Computed values

- MoGe2 (molybdenum germanide) [P6222, No. 180]: r2SCAN interband ε2 (3 eV) 22, interband ε2 (5 eV) 18
- Ca2Au2Al6Si3 (calcium gold aluminum silicide) [I4mm, No. 107]: r2SCAN mean Bader charge (Ca) 1.40 e, mean Bader charge (Au) -3.35 e, mean Bader charge (Al) 1.70 e, mean Bader charge (Si) -2.11 e
- intermetallic Mg4HfIn7 [P-3m1, No. 164]: r2SCAN states at the Fermi level per eV per atom of its element (Hf 5d) 1.36, states at the Fermi level per eV per atom of its element (In 5s) 0.10, states at the Fermi level per eV per atom of its element (In 5p) 0.36
- Pd5AlTe (palladium aluminum telluride) [P4/mmm, No. 123]: r2SCAN nearest neighbours (Pd–Te) 2.70 Å, nearest neighbours (Pd–Al) 2.71 Å, nearest neighbours (Pd–Pd) 2.71 Å
- RaCaSn [Pnma]: r2SCAN distance to the next valence band 0.00 eV
- KCe2CuS5 (potassium cerium copper sulfide) [I4/mcm, No. 140]: r²SCAN shifted to the HSE06 gap refractive index at 589 nm (across c) 2.60, refractive index at 589 nm (along c) 2.29
- intermetallic YCo2Zn4 [I4/mmm, No. 139]: r2SCAN magnetic moment 0.0 μB/atom
- Cr2W3O12 [R-3]: r²SCAN+U distance to the next valence band of its spin 0.00 eV
- intermetallic Ti2PdAu [P4/mmm, No. 123]: r2SCAN largest spin moment within a sphere 0.77 μB
- intermetallic Y12Fe6Sn [Im-3, No. 204]: r2SCAN site moments (Y) -0.14 μB, site moments (Fe) 2.24 μB, site moments (Sn) 0.03 μB
- intermetallic NbAl2 [Cmmm, No. 65]: r2SCAN volume 16 Å³/atom
- Rb2CuPu3O12 (rubidium copper plutonium oxide) [P-1, No. 2]: r2SCAN formation energy -2.2 eV/atom
- Ag3Ni2F7 (silver nickel fluoride) [I4/mmm, No. 139]: r²SCAN+U shifted to the HSE06 gap onset of direct absorption at 1 per μm 4.07 eV, computed onset above band gap 0.76 eV, onset of direct absorption at 10 per μm 5.87 eV, direct absorption at 589 nm 0.00 per μm, efficiency of an ideal solar cell 0.5 μm thick by direct absorption 0.1 %
- intermetallic Dy5Bi3 [Pnma, No. 62]: r²SCAN+rVV10 mean Bader basin volume (Dy) 21.6 Å³, mean Bader basin volume (Bi) 40.6 Å³
- intermetallic Mg2GaBi [P4/mmm, No. 123]: r2SCAN mean Bader basin volume (Mg) 8.2 Å³, mean Bader basin volume (Ga) 31.9 Å³, mean Bader basin volume (Bi) 43.5 Å³
- RbKOs2O8 [I-4m2]: r2SCAN magnetic moment 0.2 μB/atom